DFT results

the CaCu2As2 (11-20) surface (P-3m1) (t_film = 6.0 Å) was studied in hybrid DFT (HSE06) (remark: doubtful: it includes the strain energy of another functional's geometry), where its specific surface energy equals 0.74 J m-2. The (010) surface of Mg3Zn3S5Se (Cm) (17.7 Å film) was studied in DFT (PBEsol), where its EA equals 3.54 eV. Within MS-PBEl, neutral v_In (next to 3 Ga, 2 In and 7 Mg) in Mg4In3Ga2 (C2/m) (periodic cell with 36 atoms) is found to have a N(E) within ~0.4 eV of EF of 0.384 states/eV per atom. Within DFT (PBEsol), Zr2Co12GaSi6 (P1) (middle pair) is found to have a pair interaction energy (negative = attractive) of 0.644 eV. the VWSn (101) surface (I4/mmm) (t_film = 9.4 Å) was studied in HISS, where its calculated energy gap equals 0.00 eV. the double perovskite Ca2AlTaO6 (010) surface (t_film = 10.8 Å) was studied in r2SCAN+rVV10, where its EA equals 2.31 eV. Within hybrid DFT (HSE06), Pt5Ag7 (Pm) is found to have a N(E) within ~0.4 eV of EF of 0.325 states/eV per atom. Within HSE06+D3(BJ), neutral Tl_i in TlAu3O6 (C2/m) (periodic cell with 30 atoms) is found to have a calculated largest gap near EF of 1.835 eV and a calculated ε(lowest unoccupied) − ε(highest occupied) of 0.000 eV. S_P in In6PAs2Sb3 (P3m1) (1 of 4 replaced) was studied in hybrid DFT (HSE06) (remark: doubtful: it includes the strain energy of another functional's geometry), where its substitutional energy equals -0.19 eV. Within HISS+SOC, the (010) surface of Cu2CdGeS3Te (Cm) (15.8 Å film) is found to have a calculated energy gap of 2.30 eV. Neutral Ga_In (site 1 of 4) in In2Ga2P3As (P1) (periodic cell with 32 atoms) was studied in revTPSS, where its calculated largest gap near EF equals 0.604 eV and its calculated ε(lowest unoccupied) − ε(highest occupied) equals 0.604 eV. Within DFT (r2SCAN), Ir_Au in β-Ti3Au (1 of 8 replaced) is found to have a substitutional energy of -0.93 eV. Ta_Hf in Hf2AsP (R-3m) (1 of 32 replaced) was studied in SOGGA, where its N(E) within ~0.4 eV of EF equals 0.385 states/eV per atom. the MgLaPd (10-10) surface (P-62m) (t_film = 13.2 Å) was studied in DFT (PBEsol), where its vacuum work function equals 2.80 eV. Within DFT (PBEsol), a neutral Ni vacancy in NiMn2O4 (Imma) (28-atom cell) (remark: doubtful: the cell isn't fully relaxed) is found to have a net magnetic moment of the simulation cell (spin only) of 0.342 μ_B and a maximum site-projected spin moment of 3.672 μ_B. VWSi4 (P4/mmm) was studied in PET-MAD-S 1.6 (machine-learned potential), where its bulk modulus B0 equals 199 GPa. Mg substituting for Ag (4-fold site) in Ba2Ag3GaAl4 (P-4m2) (16.7% Mg) was studied in PBEsol+SOC, where its N(E) within ~0.4 eV of EF equals 0.567 states/eV per atom. The (001) surface of tetragonal YNbO4 (I41/a) (8.2 Å film) was studied in hybrid DFT (HSE06), where its specific surface energy equals 0.85 J m-2. Within hybrid DFT (HSE06), the HfGeO4 (100) surface (P4/nbm) (t_film = 7.6 Å) is found to have a mean nearest-neighbour (NN) spacing of 1.833 Å, a film thickness (nucleus to nucleus) of 6.946 Å and a smallest interatomic separation of 1.763 Å. Within DFT (PBEsol), K2TlInAu4I8 (P222) (remark: doubtful: the cell and its end members may not have kept one structure) is found to have a ΔE_mix vs. I222 KTlAu2I4 and I222 KInAu2I4 of 0.085 meV atom⁻¹. SrLaRu2Si2 (P4mm) was studied in BEEF-vdW, where its N(E) within ~0.4 eV of EF equals 0.649 states/eV per atom. The (001) surface of FeAs4 (C2/m) (9.3 Å film) was studied in PBEsol+DMFT, where its largest persistent d-electron local moment in the paramagnet equals 0.225 μ_B, its largest unscreened (instantaneous) d-shell local moment equals 1.651 μ_B and its quasiparticle mass enhancement 1/Z equals 1.210. the CaMnRuGe2 (100) surface (I-4m2) (t_film = 4.0 Å) was studied in DFT (PBEsol), where its N(E) within ~0.2 eV of EF equals 0.527 states/eV per atom, its spin polarization around the Fermi energy equals 15.35 % and its maximum site-projected spin moment equals 3.489 μ_B. Neutral Cu_S (5-fold site) in KThCuS3 (Cmcm) (periodic cell with 36 atoms) was studied in DFT (r2SCAN), where its net magnetic moment of the simulation cell (spin only) equals 1 μ_B and its maximum site-projected spin moment equals 0.105 μ_B. Cd3Hg2Te5 (Imm2) was studied in PET-OMat-S (machine-learned potential), where its average volume per atom equals 36.6 Å^3/atom. Neutral v_S (next to 1 Cu, 1 Ga and 2 Mn) in CuMnGaS3 (P1) (periodic cell with 36 atoms) was studied in DFT (PBEsol), where its average outward displacement of the defect's nearest neighbors equals -0.517 Å and its displacement d_max of the most displaced host atom equals 0.662 Å. Within DFT (r2SCAN), the PbSnSe2 (001) surface (P4/nmm) (t_film = 12.1 Å) (remark: doubtful: it includes the strain energy of another functional's geometry) is found to have a specific surface energy of 0.18 J m-2. Within DFT-LDA, Cd_Ag in Ba2AgZn3 (Fmmm) (1 of 4 replaced) (remark: doubtful: it includes the strain energy of another functional's geometry) is found to have a substitutional energy of 0.13 eV. Within HSE06+D3, SnPtO4 (C2/m) is found to have a length of lattice vector a of 8.831 Å, a unit-cell parameter b of 3.154 Å, a c of 5.441 Å, a calculated density of 8.475 g/cm³, a mean nearest-neighbour (NN) spacing of 2.026 Å and a lattice angle β of the conventional cell of 102.3 deg. Within rVV10, a vanadium-on-gallium substitution (site 2 of 2) in 3R-GaSe (dopant: V, 7.14%) is found to have a net magnetic moment of the simulation cell (spin only) of 2.003 μ_B and a maximum site-projected spin moment of 1.799 μ_B. Within SCAN+rVV10, a neutral C vacancy in NiC2O4 (P21/c) (28-atom cell) (remark: not the ground state) is found to have a net magnetic moment of the simulation cell (spin only) of 8 μ_B and a maximum site-projected spin moment of 1.728 μ_B. the Li2SnF6 (001) surface (P42/mnm) (t_film = 9.2 Å) was studied in MS-PBEl, where its ionization potential (IP) equals 8.82 eV.